Simulation summary

We ran r²SCAN+rVV10 on a trimethylgallium molecule adsorbed on the bare (110) surface of RuAl (associative (non-dissociative) adsorption at 1.00 nm⁻²) (remark: at best metastable, as a reacted form is lower in r2SCAN+rVV10) and found that its min. d(Ga–Al), adsorbate Ga to surface Al is 2.66 Å, its min. d(Ga–Ru), adsorbate Ga to surface Ru is 2.56 Å, its min. d(C–Ru), adsorbate C to surface Ru is 2.30 Å, its largest change in d(Ga–C) from the free to the adsorbed molecule is 0.298 Å and its largest change in d(C–H) from the free to the adsorbed molecule is 0.022 Å.
When Gd-substituted wurtzite Ga₀.₇₅Sc₀.₂₅N (16.7% cation-site substitution) (zero stress, one Ga₂₈Sc₁₂Gd₈N₄₈ special quasirandom structure (SQS)) is calculated with r²SCAN+rVV10 (remark: not checked against measurements), the thickness-mode electromechanical coupling coefficient kt² is 14.2 %.